First-principles data

[r²SCAN] Ca2MnPt3 (space group R-3m, rhombohedral): computed band-gap energy (incl. SOC) = 0.00 eV
[r²SCAN] Ta3NbGa2C2 (space group P3m1, trigonal): computed band-gap energy (incl. SOC) = 0.00 eV
[r²SCAN] Zr2SnN (space group P6_3/mmc, hexagonal): computed band-gap energy (incl. SOC) = 0.00 eV
[HSE] YbPtH4 (space group Cmcm, orthorhombic): computed band-gap energy (incl. SOC) = 0.00 eV
[HSE] Ba2RhIrN2 (space group Pmmm, orthorhombic): computed band-gap energy (incl. SOC) = 0.00 eV
[r²SCAN] TaCoNi2 (space group P4/mmm, tetragonal): computed band-gap energy (incl. SOC) = 0.00 eV
[r²SCAN+rVV10] Sr3Pt2Bi4 (space group C2/m, monoclinic): computed band-gap energy (incl. SOC) = 0.00 eV
[HSE] Y6Au2TeSe3 (space group C2/m, monoclinic): computed band-gap energy (incl. SOC) = 0.00 eV
[r²SCAN+rVV10] Na2UHf2Se6 (space group C2/m, monoclinic): computed band-gap energy (incl. SOC) = 0.00 eV
[r²SCAN] TaCo2Ni (space group R-3m, rhombohedral): computed band-gap energy (incl. SOC) = 0.00 eV
[r²SCAN] CaSn5 (space group P6/mmm, hexagonal): computed band-gap energy (incl. SOC) = 0.00 eV
[r²SCAN+rVV10] Hf2AsS2 (space group R-3m, rhombohedral): computed band-gap energy (incl. SOC) = 0.00 eV